[PBE+D3(BJ)] ZrTe2 in P-3m1, +3% biaxial strain in the (0001) plane, other dimensions held: density of electronic states g(E) within roughly 0.2 eV on either side of the Fermi level = 0.298 states/eV per atom, Fermi velocity averaged over the Fermi surface = 4.482 10⁵ m/s, E(ε) − E(0) = 13.82 meV atom⁻¹, avg. in-plane stress (+ = tension) = 2.438 GPa
[r2SCAN] B1 In1 P1 Sb1 in R3m, #160: isotropic shear modulus μ (Hill approximation) = 49.35 GPa, Young's modulus E in the Hill approximation = 121.9 GPa, C11 = 144.9 GPa, C12 = 39.05 GPa, C13 = 34.36 GPa